First-principles data

At the r²SCAN level, Ho3LiGe2O8F2 (C2/c) (at a temperature of 600 K) shows a cutoff frequency for 50% of the phonon heat transport of 48 cm⁻¹ and a cutoff frequency for 90% of the phonon heat transport of 183 cm⁻¹. At the r²SCAN level, TaSr2Li3N4 (Pnnm) shows a phonon contribution to the Helmholtz free energy (T = 50 K) of 64 meV atom⁻¹, a phonon contribution to the Helmholtz free energy (T = 100 K) of 62 meV atom⁻¹, a phonon contribution to the Helmholtz free energy (T = 200 K) of 52 meV atom⁻¹, a phonon contribution to the Helmholtz free energy (T = 298 K) of 34 meV atom⁻¹, a phonon contribution to the Helmholtz free energy (T = 600 K) of -56 meV atom⁻¹ and a phonon contribution to the Helmholtz free energy (T = 1000 K) of -232 meV atom⁻¹.